Simulation summary

According to DFT (r2SCAN), Co substituting for Al at the (211) twin boundary in θ-CuAl2 (Al substitutional site, 0.8 Å off the boundary plane, 1 solute/0.74 nm²) (remark: not checked against measurements; the solute relaxes over 1 Å off that site) has a segregation energy relative to a substitutional site in bulk CuAl2 (negative = favorable segregation) of -0.68 eV.